Q: What does GGA-PBE give for a thin (111)-oriented layer of Ga6MnLa2 (~10 Å thick, indexed on the ordered crystal's axes, outermost Ga replaced by Al)?
A: The vacuum work function is 3.96 eV.

Task: estimate the GGA-PBEsol result for the NiPtFe(11-20) surface (P3m1) (t_film = 6.6 Å).
Answer: vacuum work function 4.75 eV

Q: What does GGA-PBEsol give for the (001) face of elemental silver (Ag) (t_film = 10.1 Å)?
A: The vacuum work function is 4.41 eV.
In experiments on the (001) surface of Ag (Fm-3m), the work function is 4.64 eV (fcc, single crystal, (001) face).

Q: What does HSE give for the WSiGe(0001) surface (P3212) (t_film = 6.7 Å) (remark: doubtful)?
A: The vacuum work function is 4.50 eV.

Q: What does GGA-PBE give for the BiYNa(100) surface (I4/mmm) (t_film = 9.0 Å)?
A: The vacuum work function is 3.12 eV.

Task: estimate the GGA-PBEsol result for the NbTiO4(100) surface (Cmmm) (t_film = 13.1 Å).
Answer: vacuum work function 4.71 eV

Task: estimate the GGA-PBE result for the CrCoSi2(001) surface (P21) (t_film = 13.7 Å).
Answer: vacuum work function 3.93 eV

Task: estimate the PW91 result for the hexagonal close-packed palladium(10-10) surface (t_film = 14.1 Å).
Answer: vacuum work function 5.27 eV
In the lab, Pd (fcc, Fm-3m) shows a work function of 4.97 eV (photoelectric).

Task: estimate the r²SCAN result for the ThCr2Si2-type Pd2LaAs2(100) surface (t_film = 4.3 Å).
Answer: vacuum work function 4.64 eV

Task: estimate the GGA-PBE result for the CuCo3(100) surface (I4/mmm) (t_film = 7.0 Å).
Answer: vacuum work function 4.70 eV

Q: What does DFT-LDA give for the Sn2Ga2Ni3(001) surface (C2/m) (t_film = 4.9 Å)?
A: The vacuum work function is 4.52 eV.

Q: What does GGA-PBEsol give for the (100) face of silicon carbide (SiC) (Pmma) (t_film = 9.0 Å)?
A: The vacuum work function is 4.30 eV.
In the lab, SiC (hexagonal (listed as wurtzite), P63mc) shows a work function of 4.4 eV.

Q: What does DFT-LDA give for the rocksalt cadmium(II) oxide(001) surface (t_film = 11.7 Å)?
A: The vacuum work function is 5.12 eV.

Q: What does PBE+D3(BJ) give for a freestanding sheet of NbYSe4 (P2/m) (3-layer-thick film)?
A: The vacuum work function is 5.69 eV.

Task: estimate the GGA-PBE result for the NiCoHfSi2(100) surface (I-4m2) (t_film = 7.5 Å).
Answer: vacuum work function 4.44 eV

Q: What does GGA-PBE give for the (010) surface of Ru3Rh (Pmmn) (8.6 Å film)?
A: The vacuum work function is 5.07 eV.